Simulation summary

Pb2SSe (P4/nmm), (100) surface, 8.6 Å film
functional: GGA-PBEsol
conduction band minimum below the vacuum level: 3.54 eV

orthorhombic Sc2In2AlN5 (Imm2), (010) surface, film thickness 9.1 Å
functional: optB88-vdW
conduction band minimum below the vacuum level: 3.36 eV

Al3As2Sb (I-4m2), (100) surface, 4.2 Å film
functional: GGA-PBEsol
conduction band minimum below the vacuum level: 3.67 eV

MgZn3O4 (Amm2), (010) surface, 7.9 Å film
functional: PBE+D3(BJ)
conduction band minimum below the vacuum level: 5.79 eV

orthorhombic SrZrO3 (Pnma), (001) surface, film thickness 11.5 Å
functional: GGA-PBE
conduction band minimum below the vacuum level: 1.69 eV

zinc-blende GaP (F-43m), (110) surface, 3.8 Å film
functional: GGA-PBE
conduction band minimum below the vacuum level: 3.71 eV
experiment: electron affinity 3.45 eV (single crystal, (110) face, cleaved surface, approximate preliminary value, photoemission)

orthorhombic ordered Ge0.5Sn0.5O2 (Cmmm), (010) surface, film thickness 6.6 Å
functional: GGA-PBEsol
conduction band minimum below the vacuum level: 6.92 eV

ordered SiAs0.5P0.5, V_{As}^× defect (site 3 of 3) in a sheet, supercell size: 36 atoms
functional: GGA-PBE
remark: doubtful
conduction band minimum below the vacuum level: 4.87 eV

fergusonite YNbO4, (010) surface, film thickness 16.6 Å
functional: PBE0@PBE
conduction band minimum below the vacuum level: 2.63 eV

hexagonal GdCl3 (P63/m), (0001) surface, film thickness 6.1 Å
functional: GGA-PBE
conduction band minimum below the vacuum level: 5.83 eV

2H β-GaSe, isolated sheet, layer number N = 1
functional: PBE+D3(BJ)
conduction band minimum below the vacuum level: 3.77 eV
experiment: GaSe (phase not stated): electron affinity 3.35 eV

ilmenite-type MgGeO3 (R-3), (11-20) surface, film thickness 7.4 Å
functional: GGA-PBEsol
conduction band minimum below the vacuum level: 4.40 eV

BiSbSeTe2, isolated sheet
functional: HSE06@PBE
conduction band minimum below the vacuum level: 4.31 eV

rhombohedral Bi2Se3, isolated sheet, layer number N = 1
functional: r2SCAN+D3(BJ)
conduction band minimum below the vacuum level: 4.95 eV

rhombohedral ordered Ga0.5Al1.5O3 (R-3), (11-20) surface, film thickness 9.8 Å
functional: HSE
conduction band minimum below the vacuum level: 3.74 eV

tetragonal ordered PbSe0.5Te0.5 (P4mm), (110) surface, film thickness 6.3 Å
functional: GGA-PBEsol
conduction band minimum below the vacuum level: 3.58 eV

cubic Na3AsS4 (I-43m), (001) surface, film thickness 14.0 Å
functional: DFT-LDA
conduction band minimum below the vacuum level: 4.45 eV

CdI2, isolated sheet
functional: GGA-PBE
conduction band minimum below the vacuum level: 3.94 eV

low cristobalite (SiO2), (001) surface, film thickness 7.0 Å
functional: HSE06@PBE
conduction band minimum below the vacuum level: 3.93 eV
experiment: SiO2 (amorphous): electron affinity 0.9 eV (298 K)

trigonal ordered Hg0.5Zn0.5S (P3m1), (11-20) surface, film thickness 7.9 Å
functional: GGA-PBEsol
conduction band minimum below the vacuum level: 4.38 eV

corundum-type Ti2O3, (0001) surface, film thickness 6.9 Å
functional: r²SCAN
conduction band minimum below the vacuum level: 3.34 eV

Cd2SnO4, (010) film, about 10 Å thick, with Mg for the outermost Cd
functional: GGA-PBEsol
conduction band minimum below the vacuum level: 5.22 eV

zircon-type HfSiO4, (110) surface, film thickness 9.4 Å
functional: AM05
remark: doubtful: the pseudopotential, basis or grid may have caused an error
conduction band minimum below the vacuum level: 4.24 eV

rhombohedral ordered GaAs0.8Sb0.2 (R3m), (11-20) surface, film thickness 4.1 Å
functional: GGA-PBE
conduction band minimum below the vacuum level: 3.79 eV

trigonal Al5InSb6 (P31m), (10-10) surface, film thickness 6.5 Å
functional: PBE+D4
conduction band minimum below the vacuum level: 4.49 eV

MgTa2O6 (P42/mnm), (001) surface, 9.3 Å film
functional: GGA-PBE
conduction band minimum below the vacuum level: 4.94 eV

CdI2-type GeI2, isolated sheet, 3-layer slab
functional: rev-vdW-DF2
conduction band minimum below the vacuum level: 3.98 eV

α-quartz GeO2 (P3221), (0001) surface, 9.6 Å film
functional: HSE06@PBE
conduction band minimum below the vacuum level: 4.36 eV

tetragonal Ga2AlP2As (I-4m2), (100) surface, film thickness 7.8 Å
functional: GGA-PBEsol
conduction band minimum below the vacuum level: 4.26 eV

rhombohedral PbCdSSe (R3m), (11-20) surface, film thickness 4.2 Å
functional: r2SCAN+rVV10
conduction band minimum below the vacuum level: 3.34 eV

monoclinic ordered Sc0.75Al0.25N (C2/m), (010) surface, film thickness 7.7 Å
functional: GGA-PBEsol
conduction band minimum below the vacuum level: 2.94 eV

rocksalt MgS, (001) surface, film thickness 15.7 Å
functional: r2SCAN+rVV10
conduction band minimum below the vacuum level: 2.39 eV